Within TASK, cubic Cs2NaYbCl6 [#225] is found to have an electron band mass of 1.54 m_e.